First-principles data

Crystal; Symmetry; Case; Method; Remark; Result
monoclinic AlGa2ScN4; #6; -; GGA-PBE; doubtful; hole mass (harmonic mean over directions) 0.601 m_e
rhombohedral Sc2BaB2O7; #155; -; r²SCAN; doubtful; hole mass (harmonic mean over directions) 2.498 m_e
rhombohedral Al4InP5; #160; -; GGA-PBEsol; -; hole mass (harmonic mean over directions) 0.357 m_e
monoclinic AlInSc3N5; #8; -; GGA-PBE; -; hole mass (harmonic mean over directions) 0.520 m_e
tetragonal AlLiO2; #92; +0.8% (001) biaxial strain; GGA-PBEsol; -; "hole mass (harmonic mean over directions) 2.542 m_e; energy relative to the unstrained cell 0.484 meV/atom; mean in-plane stress, positive in tension 1.220 GPa"
Hf2S3Se; Cm; -; PBE+D3(BJ); doubtful: the gap is so narrow that the bands may be inverted; hole mass (harmonic mean over directions) 0.487 m_e
orthorhombic SnGe2N4; #74; -; GGA-PBE; -; hole mass (harmonic mean over directions) 0.726 m_e
tetragonal Zr2SrBaO6; #123; -; GGA-PBE; doubtful; hole mass (harmonic mean over directions) 1.234 m_e
CsTlF3; Fm-3m; -; DFT-LDA; -; hole mass (harmonic mean over directions) 0.883 m_e
wurtzite-derived MgGeN2; -; ε_biax = -2.25% in the (001) plane, all other strains zero; GGA-PBE; -; "hole mass (harmonic mean over directions) 0.657 m_e; energy relative to the unstrained cell 15.35 meV/atom; mean in-plane stress, positive in tension -9.286 GPa"
tetragonal In2AsAlN4; #82; -; r²SCAN; -; hole mass (harmonic mean over directions) 1.437 m_e
trigonal HfSn2S6; #164; -; GLLB-SC; doubtful; hole mass (harmonic mean over directions) 0.945 m_e
GaTe; -; ultrathin sheet, +1% in-plane uniaxial strain perpendicular to the shortest lattice vector; GGA-PBEsol; -; "hole mass (harmonic mean over directions) 0.322 m_e; energy relative to the unstrained cell 0.339 meV/atom; uniaxial stress, positive in tension 0.358 N/m"
hexagonal HfSrO3; #194; constrained to the SrTiO3 lattice; r²SCAN; -; hole mass (harmonic mean over directions) 1.125 m_e
monoclinic Ge3Si5; #15; -; PW91; -; hole mass (harmonic mean over directions) 0.162 m_e
orthorhombic ZrSiO4; #51; -; SCAN; doubtful; hole mass (harmonic mean over directions) 1.556 m_e